| crystal | symmetry | system | functional | result |
|---|---|---|---|---|
| Mg6MnFeO8 | P4/mmm | S(O) (next to 6 Mg), sublattice concentration 1/16 | r2SCAN+rVV10 | electronic density of states near the Fermi level (within about 0.4 eV) 0.054 states/eV per atom; spin polarization ratio near the Fermi energy 100 %; total spin magnetic moment of the cell 2 Bohr magnetons; maximum atom-resolved spin moment 4.329 Bohr magnetons |
| La4Pt3Au | Pmm2 | - | BEEF-vdW | electronic density of states near the Fermi level (within about 0.4 eV) 0.805 states/eV per atom |
| Ag5In3 | P3m1 | neutral Ag vacancy (site 4 of 5), 32-atom cell | N12 | electronic density of states near the Fermi level (within about 0.4 eV) 0.331 states/eV per atom |
| hexagonal ZrO | - | Ga(Zr) (6-fold site), sublattice concentration 1/18 | DFT-r2SCAN | electronic density of states near the Fermi level (within about 0.4 eV) 0.180 states/eV per atom |
| V7Rh | Im-3m | Fe substituting for Rh, 1 in 4 | DFT-HSE06 | electronic density of states near the Fermi level (within about 0.4 eV) 0.880 states/eV per atom |
| NbPt2 | Immm | - | DFT-r2SCAN | electronic density of states near the Fermi level (within about 0.4 eV) 0.529 states/eV per atom |
| CsCl-type RhIn | Pm-3m | Pb substituting for Rh, 1 in 16 | DFT-HSE06 | electronic density of states near the Fermi level (within about 0.4 eV) 0.403 states/eV per atom |
| ZrMoZn4 | F-43m | - | TM | electronic density of states near the Fermi level (within about 0.4 eV) 0.651 states/eV per atom |
| TiTaNbRu3 | P4mm | Zr substituting for Ta, 1 in 4 | DFT-PBEsol | electronic density of states near the Fermi level (within about 0.4 eV) 0.805 states/eV per atom |
| Sb3Te2Se2 | C2/m | S(Te), x_S = 25% | revTPSS | electronic density of states near the Fermi level (within about 0.4 eV) 0.344 states/eV per atom |
| Y3AsTe2 | P-3m1 | La(Y) (next to 3 As and 3 Te), sublattice concentration 1/12 | TM | electronic density of states near the Fermi level (within about 0.4 eV) 0.495 states/eV per atom |
| NiAs-type ScTe | - | W(Sc), sublattice concentration 1/24 | DFT-PBEsol | electronic density of states near the Fermi level (within about 0.4 eV) 0.784 states/eV per atom |
| LiBa5Nb4O15 | R-3m | neutral V(Ba) (site 1 of 3), 25 atoms per supercell | DFT-PBEsol | electronic density of states near the Fermi level (within about 0.4 eV) 0.453 states/eV per atom |
| NbNi4Al | F-43m | - | DFT-HSE06 | electronic density of states near the Fermi level (within about 0.4 eV) 0.653 states/eV per atom |
| Fe6Co5Pd | P-3m1 | Au(Co) (site 3 of 3), sublattice concentration 1/15 | DFT-PBEsol | electronic density of states near the Fermi level (within about 0.4 eV) 0.926 states/eV per atom; spin polarization ratio near the Fermi energy -67.13 %; total spin magnetic moment of the cell 75.54 Bohr magnetons; maximum atom-resolved spin moment 2.808 Bohr magnetons |
| SrIrRh2Ga4 | R-3m | - | DFT (LDA) | electronic density of states near the Fermi level (within about 0.4 eV) 0.399 states/eV per atom |